First-principles data

bare, unpassivated amorphous InGaZnO₄, surface Zn atom (bonded to 3 O, and to Cl of the adsorbate; 0.8 Å below the adsorbate-free surface's top heavy atom; one of 2 alike) beside reacted Cl2 (split into Cl (on Zn) and Cl (on O and Zn)), coverage 0.86 per nm² / PBEsol ΔSCF on r²SCAN+rVV10 geometries (remark: its lab check passed, but had no case like this; one small patch, and a learned potential made the glass; its calibration, in a metal, may not carry over; other products may be lower) / binding energy E_b of the zinc 2p3/2 level with respect to the vacuum level of the surface without adsorbates (calibrated to one measured line): 1027.85 eV